Simulation summary

Formula; Symmetry; Case; Theory; Remark; log₁₀(N_vac/N_host) for a trapped He fraction of 0.5 at T = 100 °C; log₁₀(N_vac/N_host) for a trapped He fraction of 0.5 at T = 400 °C; log₁₀(N_vac/N_host) for a trapped He fraction of 0.5 at T = 800 °C
VSi2; P6222; He at a vacancy trap on the Si sublattice; DFT-r2SCAN; not checked against measurements; -44.2; -24.6; -15.4
Ti; P63/mmc; bound vacancy–helium pair; PBEsol on rescaled r2SCAN geometries; not checked against measurements; -18.2; -10.7; -7.2